Computed values

| crystal | space group | functional | remark | result |
|---|---|---|---|---|
| triclinic C26H32N2NiO2S4 | P-1, #2 | r²SCAN+rVV10 | - | stiffness coefficient c44 8.7 GPa; stiffness coefficient c55 6.2 GPa; stiffness coefficient c66 8.0 GPa; stiffness coefficient c14 5.7 GPa; stiffness coefficient c15 -1.6 GPa; stiffness coefficient c16 -4.7 GPa |
| trigonal Bi2Te | P-3m1, #164 | r²SCAN+rVV10 | - | stiffness coefficient c11 76.1 GPa; stiffness coefficient c12 22.7 GPa; stiffness coefficient c13 25.0 GPa; stiffness coefficient c33 37.2 GPa; stiffness coefficient c44 25.8 GPa; stiffness coefficient c14 -14.5 GPa |
| trigonal La2Ni4GaAl | P-3m1, #164 | r2SCAN | - | stiffness coefficient c11 167 GPa; stiffness coefficient c12 70.4 GPa; stiffness coefficient c13 55.5 GPa; stiffness coefficient c33 121 GPa; stiffness coefficient c44 21.8 GPa; stiffness coefficient c14 1.1 GPa |
| triclinic Li5Ca9(BO3)7F2 | P1, #1 | r2SCAN | - | stiffness coefficient c44 50.0 GPa; stiffness coefficient c55 22.0 GPa; stiffness coefficient c66 26.1 GPa; stiffness coefficient c14 -0.1 GPa; stiffness coefficient c15 2.1 GPa; stiffness coefficient c16 4.3 GPa |
| triclinic Ti3TeO8 | P1, #1 | r2SCAN | - | stiffness coefficient c44 19.3 GPa; stiffness coefficient c55 21.3 GPa; stiffness coefficient c66 15.4 GPa; stiffness coefficient c14 3.7 GPa; stiffness coefficient c15 -2.2 GPa; stiffness coefficient c16 4.5 GPa |
| Ce2Ta2O7Cl2 | C2/m | r²SCAN+U | - | stiffness coefficient c46 1.4 GPa |
| tetragonal AuZn8 | I4/mmm, #139 | r2SCAN | elastically unstable | stiffness coefficient c11 107 GPa; stiffness coefficient c12 110 GPa; stiffness coefficient c13 76.5 GPa; stiffness coefficient c33 138 GPa; stiffness coefficient c44 -12.3 GPa; stiffness coefficient c66 26.5 GPa |
| tetragonal Ti2Fe2CoRhGa2 | P-4m2, #115 | r2SCAN | - | stiffness coefficient c11 359 GPa; stiffness coefficient c12 88.4 GPa; stiffness coefficient c13 117 GPa; stiffness coefficient c33 342 GPa; stiffness coefficient c44 136 GPa; stiffness coefficient c66 111 GPa |
| tetragonal Ag4MnTe4 | I-42m, #121 | r²SCAN+rVV10 | - | stiffness coefficient c11 50.1 GPa; stiffness coefficient c12 39.7 GPa; stiffness coefficient c13 42.9 GPa; stiffness coefficient c33 55.9 GPa; stiffness coefficient c44 10.7 GPa; stiffness coefficient c66 8.5 GPa |
| monoclinic La2RhGe2 | C2/m, #12 | r2SCAN | - | stiffness coefficient c11 110 GPa; stiffness coefficient c12 63.6 GPa; stiffness coefficient c13 47.8 GPa; stiffness coefficient c22 118 GPa; stiffness coefficient c23 69.3 GPa; stiffness coefficient c33 118 GPa |
| monoclinic K2ZnBr4 (dipotassium tetrabromozincate) | P21, #4 | r²SCAN+rVV10 | - | stiffness coefficient c11 23.3 GPa; stiffness coefficient c12 8.1 GPa; stiffness coefficient c13 11.5 GPa; stiffness coefficient c22 23.7 GPa; stiffness coefficient c23 8.7 GPa; stiffness coefficient c33 25.6 GPa |
| rhombohedral FeNb3(PO4)6 | R3, #146 | r²SCAN+U | - | stiffness coefficient c11 148 GPa; stiffness coefficient c12 36.1 GPa; stiffness coefficient c13 51.5 GPa; stiffness coefficient c33 68.2 GPa; stiffness coefficient c44 51.3 GPa; stiffness coefficient c14 -10.2 GPa |